DFT results

Cu₂₁SiGe₂ [No. 71] was studied in r2SCAN meta-GGA, where its electronic DOS in a window of about ±0.4 eV centered on the Fermi energy equals 0.271 states/eV per atom and its energy of mixing ΔE_mix (reference states: Cu₇Si and Cu₇Ge, both in space group Fm-3m) equals -0.649 meV per atom.

Selenium on the sulfur site (site 2 of 2) in HfZr₃S₆ [No. 12] (1/18 substitution) was studied in GFN1-xTB (tight binding) (remark: doubtful: the cells may differ in a second way, such as a distortion that only some of them made, so their differences needn't come from the stated change), where its electronic DOS in a window of about ±0.4 eV centered on the Fermi energy equals 1.899 states/eV per atom.

the Fe₄CoAl₂(0001) surface [No. 166] (film 17.3 angstroms in thickness) was studied in HSE06 hybrid DFT, where its total magnetic moment per atom equals 1.74 μB/atom.

Lutetium on the hafnium site (next to 4 S, 1 Se and 1 Te) in Hf₅S₆Se₂Te₂ [No. 8] (1/10 substitution) was studied in rVV10 (remark: doubtful: it relaxed to a cell whose proportions differ from the given one's by over 8%), where its energy of substitution equals -0.62 eV.

Within r2SCAN+rVV10, a neutral native oxygen interstitial in LuPb₂SbO₆ [No. 12] (30-atom cell, μi = μi(pure element)) (remark: doubtful: it includes the strain energy of another functional's geometry) is found to have a formation enthalpy of 2.69 eV.

Within mBEEF, a two-dimensional (2D) nanosheet of AgInP₂Se₆ [No. 163] (layer number N = 1) is found to have a CBM effective mass of 0.28 m_0.

KLaSn₂O₆ [No. 123] was studied in DFT (PBEsol), where its theoretical bandgap energy equals 1.46 eV.

Within r2SCAN+D3(BJ), a two-dimensional (2D) nanosheet of NbMoS₃Se [No. 8] (2L) is found to have a total magnetic moment per atom of 0.03 μB/atom.